compound  space group  system  method  remark  result
substitutional Ta at the Ru site 4.3 Å below the Al-terminated RuAl(100) surface  -  -  r2SCAN+rVV10 on rescaled rev-vdW-DF2 geometries  the same calculation in rev-vdW-DF2 missed its lab check on pure metals  substitution energy (Ta taken from solid Ta, Ru returned to solid Ru) 0.41 eV
the reaction SiHOCH(CH2N(CH3)2)(CH3)* → SiOCH(CH2N(CH3)2)(CH3)* + H* on Ni(111)  -  -  harmonic transition-state theory on rev-vdW-DF2  this method missed its lab check on barriers  log10 of the forward rate constant in s⁻¹ (200 °C) 13.0; log10 of the forward rate constant in s⁻¹ (300 °C) 13.0; log10 of the forward rate constant in s⁻¹ (400 °C) 13.1; log10 of the backward rate constant in s⁻¹ (300 °C, per site at unit coverages) 9.6
gas-phase reaction PH2(iBu) → PH3 + Me2C=CH2  -  -  transition-state theory on ωB97M-V//PBE0-D3(BJ)  not checked against measurements  log10 of the high-pressure rate constant in s⁻¹ (200 °C) -19.4; log10 of the high-pressure rate constant in s⁻¹ (300 °C) -13.6; log10 of the high-pressure rate constant in s⁻¹ (400 °C) -9.5
wurtzite GaN with Lu on 25% of the cation sites  -  stress-free, one quasi-random Ga36Lu12N48 cell  LDA  not checked against measurements  lattice constant a 3.283 Å; lattice constant c 5.201 Å
ferroelectric orthorhombic ZrO2  -  Na(i)  r2SCAN  this charge state isn't settled  Bader charge of the Na atom (defect charge -1) 0.82 e
amorphous In-Ga-Zn-O (In:Ga:Zn = 4:1:1)  -  O vacancy (charge +1; the missing O was bonded to 2 In and 1 Ga; nearest metals In at 1.5 Å, Ga at 2.6 Å, In at 2.7 Å, Zn at 3.2 Å and In at 4.7 Å)  HSE06  not checked against measurements; a learned potential made the glass  energy relative to the mean of the two neighbouring charge states (positive if this form is never stable) 0.72 eV
AlN  #186  WZ, (0001)[1-100] shear loading, other σ_ij = 0  r2SCAN  -  volume change (at 1.4% shear strain) 0.0 %; volume change (at 3.5% shear strain) 0.0 %; volume change (at 7% shear strain) 0.0 %; volume change (at 10.5% shear strain) -0.1 %; volume change (at 14% shear strain) -0.3 %; volume change (at 17.5% shear strain) -0.5 %
AlAs  -  Ti(Al), defect charge +1, concentration 1e20 cm⁻³, carrier-phonon scattering not included  PBEsol (partly with r2SCAN force constants) + T-matrix and Boltzmann transport  the same calculation in r2SCAN missed its lab check on dopants that give free carriers  lattice thermal conductivity at 300 K (with only the defect's mass change) 63.5 W/(m K)
Ir thermal ALD on Ir(111) with IrCl(CO)3 as the precursor and HCOOH as the co-reactant  -  doses: 10 Pa for 2 s then 100 Pa for 10 s, with 5 s purges  a mean-field microkinetic model on rev-vdW-DF2 (worse than guessing on published processes)  this model missed its lab check; the model has no sink for the precursor's carbon, so any that stays limits growth  lowest temperature of the ALD window (scanned from 50 to 400 °C) 100 °C
the gas-phase dissociative electron attachment e⁻ + Ca(OH)2 → Ca(OH)⁻ + OH  -  -  ωB97M-V//ωB97X-D3(BJ)  not checked against measurements  thermochemical threshold energy at 0 K 3.86 eV
Heusler Au2ScAl  -  crystal structure from r2SCAN  PBEsol  -  ballistic conductance per area (across the (001) plane) 0.697 ×10¹⁵ S/m²; ballistic conductance per area (across the (110) plane) 0.726 ×10¹⁵ S/m²; ballistic conductance per area (across the (111) plane) 0.771 ×10¹⁵ S/m²
Si(110), with one H on each top Si atom  -  etch step (*Si)(*SiH)2SiCl + H2O(g) → (*Si)(*SiH)SiCl(OH) + *SiH2 (H2O breaking the Si-Si chain bond), 1.25 nm² cell  HSE06-D3(BJ)//r2SCAN+rVV10 with a ωB97M-V cluster correction  r2SCAN+rVV10 missed its lab check on barriers  activation barrier (from the adsorbed state) 2.71 eV; transition-state energy (relative to the separated reactants) 2.53 eV; reverse barrier 2.06 eV
one Ni atom on free-standing monolayer 1T-TiS2 with two S vacancies, one in each face and as close as they can be  -  at its deepest site  r2SCAN+rVV10  the spin state depends on the k-mesh  Hirshfeld moment of Ni 0.01 μB; net spin moment 4 μB
bixbyite In2O3  -  S(O), charge +3, spin 1/2, about C1 symmetry, nucleus: In with 5 O at 2.07 to 2.25 Å and 1 S at 2.63 Å, 2.63 Å from the atom with the most spin  HSE06  this charge is never the stable one; the isotropic part lacks core polarization  principal ¹¹⁵In hyperfine value (smallest in size) -88.1 MHz; principal ¹¹⁵In hyperfine value (middle in size) -94.3 MHz; principal ¹¹⁵In hyperfine value (largest in size) -99.4 MHz
clean Ru(0001)  -  reaction TiI4 → TiI3* + I*, cell footprint 1.01 nm²  optB88-vdW//r2SCAN+rVV10  not checked against measurements; other bonds change too  reaction energy (from the separated reactants to the adsorbed products) -5.46 eV
bixbyite-structure Y2O3(111) surface hydroxylated with 3.1 bridge-bonded OH per nm²  -  reaction OH* + MeSO3H → O3SMe* + H2O (surface group's replacement), cell cross-section 1.94 nm² parallel to the surface  r2SCAN+rVV10  the saddle covers only a later part of the step; the saddle may be that of another motion  H-O distance at the transition state (a bond that the reaction forms) 0.99 Å; Y-O distance at the transition state (a bond that the reaction forms) 4.46 Å; O-H distance at the transition state (a bond that the reaction breaks) 1.67 Å; Y-O distance at the transition state (a bond that the reaction breaks, shortest of 3) 2.46 Å; Y-O distance at the transition state (a bond that the reaction breaks, longest of 3) 4.29 Å; lower bound on the transition state's imaginary frequency 52 cm-1
aqueous cleavage of the Si-H bond of Si(SiH3)(CH3)(OH)-H (a cluster model of silicon with carbon) by water  -  associative reaction in pure water with 3 more waters included explicitly  DLPNO-CCSD(T)/CBS//B3LYP-D4 plus ωB97M-V/SMD solvation  this method missed its lab check; the change with temperature is unreliable  log10 of the Eyring rate per bond in s⁻¹ (80 °C, in pure water) -8.4; log10 of the Eyring rate per bond in s⁻¹ (160 °C, in pure water) -6.1
InGaZnO4 in the amorphous state  -  O atom (bonded to 2 In and 1 Ga; 2.48 Å from the defect) at interstitial H (charge -1; as H on metal; nearest metals In at 1.7 Å, Ga at 1.9 Å, Ga at 2.9 Å, In at 3.4 Å and In at 3.5 Å)  HSE06 on r2SCAN geometries  such values missed their lab check; a learned potential made the glass; usually not the lowest form at this charge  quadrupole coupling C_Q of ¹⁷O 5.90 MHz
CCHC(C)O(a) → CCC(C)O(a) + H(a) on the Mo(110) facet  -  -  rev-vdW-DF2  this method missed its lab check  activation barrier from the adsorbed reactant 1.00 eV
HfZrO4  Pc  C on O's site next to a vacancy of O, polar orthorhombic phase, Hf and Zr in alternate (001) planes, charge -1, spin 1/2, on the O site with 1 Hf and 2 Zr at a mean 2.11 Å and the O site with 2 Hf and 2 Zr at a mean 2.19 Å, about C1 symmetry, nucleus: Zr with 6 O at 2.11 to 2.23 Å, with the most spin  PBEsol on HSE06 geometries  this charge is never the stable one  quadrupole coupling eQVzz/h of ⁹¹Zr -50.3 MHz; net spin on the atom (in its Voronoi cell) 0.315 electrons
gaseous ZrCpMe2  -  name: (cyclopentadienyl)dimethylzirconium  ωB97X-D3(BJ)  -  shortest Zr-C distance (center to ligand) 2.247 Å; longest Zr-C distance (center to ligand) 2.529 Å; C-Zr-C angle 117 degrees; C-Zr-Cp angle 119 degrees
amorphous In-Ga-Zn-O (In:Ga:Zn = 1:3:2)  -  Ga atom (neighbours O at 1.80, 1.87 and 1.92 Å; nearest metal Ga at 2.95 Å; 1.87 Å from the defect) with the most spin in its sphere at an O vacancy (charge +1; the missing O was bonded to 1 In, 1 Ga and 1 Zn; nearest metals Zn at 1.7 Å, Ga at 1.9 Å, In at 2.6 Å, Ga at 3.0 Å and Ga at 3.0 Å)  LAK on r2SCAN geometries  not checked against measurements; a learned potential made the glass; the isotropic part lacks core polarization; this form is never the stable one in HSE06  isotropic ⁶⁹Ga hyperfine coupling 1737 MHz; principal ⁶⁹Ga hyperfine value (smallest in size) 1666 MHz; principal ⁶⁹Ga hyperfine value (middle in size) 1669 MHz; principal ⁶⁹Ga hyperfine value (largest in size) 1875 MHz
amorphous In-Ga-Zn oxide (In:Ga:Zn = 1:1:4)  -  O atom (bonded to 4 Zn; 3.59 Å from the defect) at an O vacancy holding one H (charge -1; as H on metal; the missing O was bonded to 2 Ga and 1 Zn; nearest metals Ga at 1.8 Å, Zn at 1.9 Å, Ga at 2.7 Å, Ga at 3.1 Å and Ga at 3.4 Å)  HSE06 on r2SCAN geometries  such values missed their lab check; a learned potential made the glass; it may ionize in a larger cell; metals trap two of the electrons, and in HSE06 such forms are almost never as stable as charge +1; the sign means little, as η is near 1  quadrupole coupling C_Q of ¹⁷O 2.62 MHz
the gas-phase dissociation SeOCl⁺ → SeO + Cl⁺  -  -  ωB97M-V//ωB97X-D3(BJ)  not checked against measurements  dissociation energy at 0 K 5.71 eV
adsorbate-free CoSi2(111) cut to expose an intact Si-Co-Si sandwich layer  -  O atom (in OH; bonded to H, and to Si of the surface) of reacted HCOOH (split into OH (on Si) and CHO (on Co and Si)), at a coverage of 0.91/nm²  PBEsol ΔSCF on r2SCAN+rVV10 geometries  its lab check passed, but had no case like this; other products may be lower  core-level O 1s binding energy (from the Fermi level, calibrated to one measured line) 531.33 eV
chlorinated monoclinic HfO2(-111), with 9.2 Cl per nm²  -  reaction Hf(OCH3)2* + Cl* + CH3OH(g) → Hf(OCH3)3* + HCl(g) at a top Hf atom (originally bonded to 4 O and 3 Cl), 1.31 nm² cell  rev-vdW-DF2//r2SCAN+rVV10  not checked against measurements; includes the strain of a crowded layer; may include a rearrangement of the surface  reaction energy of the ligand's uptake -0.58 eV
amorphous SiO2 with one OH group to six Si, containing one interstitial Mo atom  -  charge state 0, ground-state site in each structural model, averaged over models  r2SCAN  this method missed its lab check; the glass is a bond-switching model  distance from Mo to its nearest atom 1.68 Å
amorphous Si3N4 with 4.3 NH2 and 4.3 NH per nm²  -  reaction [C2H3O2]* + MoO2Br2 → Br* + [C2H3O2]MoO2Br at a full inhibitor layer of acetic acid (bound by AcOH + NH2* → C2H3O2* + NH3; 4.3 per nm²), less one molecule per cell,, 1.16 nm² cell, gas at 10 Pa  transition-state theory on optB88-vdW//r2SCAN+rVV10  not checked against measurements; from a constrained structure, not a true saddle; its edge-sharing tetrahedra may be unusually reactive; one patch of a glass that a learned potential made; the slab has a lower form; with estimated vibrations  log10 of the net rate per site in s⁻¹, ignoring competing reactions (250 °C) -7.9; log10 of the net rate per site in s⁻¹, ignoring competing reactions (400 °C) -6.3; log10 of the net rate per site in s⁻¹, ignoring competing reactions (550 °C) -5.3
(0001)-oriented LaF3 surface  -  top La atom (originally bonded to 9 F) carrying 1 Cl (the surface has 1 F fewer), simulation cell with a 1.33 nm² cross-section parallel to the surface  r2SCAN+rVV10  -  Bader charge of the La atom 2.37 e; outward displacement of the La atom 0.01 Å; length of the La atom's shortest bond to the surface 2.42 Å; number of the La atom's remaining bonds to the surface 8
As2Se3 in the amorphous state  -  reaction As-Se + H2O → As-OH + H-Se of one molecule with one As-Se bond, local geometry of one site picked for low-energy transition and final states: 2.4 Å bond from the attacked As (3 Se ligands) to the leaving Se (bound to 2 As, 86° apart)  r2SCAN+rVV10  not checked against measurements; a learned potential made the glass  energy of the molecule beside the bond before it reacts (relative to the free gas and the empty glass) 0.68 eV
CuAl (C2/m) (001) plane, Al-terminated, no roughness or adsorbates  -  cut with its top layer 0.22 Å above the next (Al) layer, termination variant 1, 146 Å² surface cell, cell with β = 125°  PBEsol + Boltzmann transport  the same calculation in r2SCAN missed its lab check on pure metals; the bare face reconstructs in this cell  diffuseness 1 - p of electron scattering (share of drift momentum lost, 0 if specular) 0.559; added resistivity times thickness per surface of a thick film (averaged over current directions) 12.96 μΩ cm nm; added resistivity times thickness per surface of a thick film (current along [010]) 9.19 μΩ cm nm; added resistivity times thickness per surface of a thick film (current along [100]) 16.70 μΩ cm nm; diffuseness 1 - p of electron scattering (share of drift momentum lost, 0 if specular) (before relaxation) 0.454; added resistivity times thickness per surface of a thick film (if it were fully diffuse) 23.19 μΩ cm nm
bare W(110)  -  reaction C2H5S* → C2H5* + S* at a full inhibitor layer of ethanethiol (bound by EtSH → C2H5S* + ½ H2; 6.1 per nm²), 1.48 nm² cell  transition-state theory on r2SCAN+rVV10  this method missed its lab check on layers' densities and losses; other bonds change too; the loss may only thin the layer; the product can fall back, so it assumes a further step that takes 1 s; the products may lie far above their lowest places  log10 of the net rate per site in s⁻¹, ignoring competing reactions (150 °C) 5.0; log10 of the net rate per site in s⁻¹, ignoring competing reactions (250 °C) 4.0; log10 of the net rate per site in s⁻¹, ignoring competing reactions (350 °C) 3.4; log10 of the net rate per site in s⁻¹, ignoring competing reactions (450 °C) 2.9